* CdZn3O4 (Pmm2): r²SCAN+D3(BJ) (remark: doubtful: it includes the strain energy of another functional's geometry) ΔEf -1.52 eV/atom
* WMoPt2 (Pmm2): r²SCAN+SOC (remark: doubtful: it includes the strain energy of another functional's geometry) ΔEf -0.27 eV/atom
* Pd2Cd5Ag (Cmmm): DFT (LDA) ΔEf -0.24 eV/atom
* Hf3LiAl2 (P4/mmm): hybrid DFT (HSE06) ΔEf -0.10 eV/atom